Computed values

We ran r2SCAN meta-GGA on cubic BAs [#216] (isotropic in-plane tensile strain, (111) orientation, out-of-plane lattice spacing optimized) and found that its mean in-plane true stress σ∥ (biaxial ε = 24%) is 26.9 GPa.